r2SCAN+U gives RbCoF4 in P-62m a volumetric mass density of 3.88 g/cm3 and a formation energy ΔEcp relative to the most competing phases of 32 meV per atom.
HSEsol gives K3TaS4 in No. 217 an E_f of -1.35 eV/atom.
DFT (PBE) predicts that HfPt6Sn in No. 225 has a volumetric mass density of 18.36 g/cm3, a formation energy ΔEcp relative to the most competing phases of 29 meV per atom, a cohesive energy (E_coh) of 6.04 eV/atom and a D(EF) of 0.21 per eV per atom.
r2SCAN+U predicts that ErFe3(BO3)4 in R32 (remark: 4f moments left out) has a maximum atomic magnetic moment μ_max of 4.04 Bohr magnetons, a saturation magnetic polarisation Js of 0.00 T and a magnetic energy difference ΔE = E_other − EFM (lowest-energy other order) of -25 meV per magnetic atom.
r2SCAN meta-GGA predicts that Sc2IrCd in Fm-3m has a net spin moment of 0.00 Bohr magnetons per atom.
r2SCAN meta-GGA gives Hf5RhGe3 in No. 193 a net spin moment of 0.00 Bohr magnetons per atom.
HSE06 hybrid DFT predicts that Na4CuAuBi2 in No. 12 has a calculated energy gap of 0.80 eV.
r2SCAN meta-GGA predicts that MgIrZn2 in No. 225 has a bulk modulus B of 140 GPa.
r2SCAN+U gives FeOF in No. 84 a volume of 10.9 A^3/atom.
When Mg2B2O5 (P-1) is measured, the density is 2.92 g/cm³ (triclinic). r2SCAN+rVV10 gives Mg2B2O5 in No. 2 a volumetric mass density of 2.95 g/cm3, a formation energy ΔEcp relative to the most competing phases of -16 meV per atom and a cohesive energy (E_coh) of 6.28 eV/atom.
DFT (PBE) predicts that TmCoIn5 in No. 123 (remark: 4f moments left out) has a net spin moment of 0.00 Bohr magnetons per atom.
r2SCAN meta-GGA predicts that KPdCrF6 in No. 146 has a maximum atomic magnetic moment μ_max of 2.46 Bohr magnetons, a saturation magnetic polarisation Js of 0.44 T and a magnetic energy difference ΔE = E_other − EFM (lowest-energy other order) of 21 meV per magnetic atom.